Simulation summary

BaCaTe4 (P4/nbm)
functional: AMSET (on r2SCAN's bands)
mobility of electrons in the photodiode: 34.3 cm²/(V s)
mobility of holes in the photodiode: 53.5 cm²/(V s)

mercury indium oxide (HgIn2O4) (Fd-3m, cubic)
functional: AMSET (on r2SCAN's bands)
mobility of electrons in the photodiode: 293.3 cm²/(V s)
mobility of holes in the photodiode: 2.4 cm²/(V s)

ilmenite-type CuVO3 (R-3)
functional: AMSET (on r2SCAN+U's bands)
mobility of electrons in the photodiode: 8.8 cm²/(V s)
mobility of holes in the photodiode: 3.2 cm²/(V s)

α-terbium sesquisulfide
functional: AMSET (on r2SCAN's bands)
mobility of electrons in the photodiode: 66.0 cm²/(V s)
mobility of holes in the photodiode: 27.3 cm²/(V s)

Ca7SiN6 (Pbcn, orthorhombic)
functional: AMSET (on r2SCAN's bands)
mobility of electrons in the photodiode: 69.7 cm²/(V s)
mobility of holes in the photodiode: 3.3 cm²/(V s)

Zn4Se3S (P-43m, cubic)
functional: AMSET (on r2SCAN's bands)
mobility of electrons in the photodiode: 410.8 cm²/(V s)
mobility of holes in the photodiode: 37.0 cm²/(V s)

monoclinic gallium(II) telluride (C2/m, monoclinic)
functional: AMSET (on r2SCAN's bands)
mobility of electrons in the photodiode: 194.7 cm²/(V s)
mobility of holes in the photodiode: 71.3 cm²/(V s)

NaBaTeF (P4/nmm, tetragonal), wavelength: 230, thickness: 2000, diameter: 50, bias: 3, gap: HSE06, bands: semilocal
functional: AMSET (on r2SCAN's bands)
mobility of electrons in the photodiode: 6.3 cm²/(V s)
mobility of holes in the photodiode: 5.3 cm²/(V s)

MgHgO2 (R-3m)
functional: AMSET (on r2SCAN's bands)
mobility of electrons in the photodiode: 128.0 cm²/(V s)
mobility of holes in the photodiode: 20.2 cm²/(V s)

LiAl(CN2)2 (Pbcn, orthorhombic)
functional: AMSET (on r2SCAN's bands)
mobility of electrons in the photodiode: 27.9 cm²/(V s)
mobility of holes in the photodiode: 6.8 cm²/(V s)

barium nickel oxide (BaNiO2) (Cmcm, orthorhombic)
functional: AMSET (on r2SCAN+U's bands)
mobility of electrons in the photodiode: 2.8 cm²/(V s)
mobility of holes in the photodiode: 2.0 cm²/(V s)

chalcopyrite copper aluminum telluride, wavelength: 580, thickness: 600, diameter: 10, bias: 0.5, gap: HSE06, bands: semilocal, shift: -0.27
functional: AMSET (on r2SCAN's bands)
remark: with an input set by hand
mobility of electrons in the photodiode: 268.9 cm²/(V s)
mobility of holes in the photodiode: 195.6 cm²/(V s)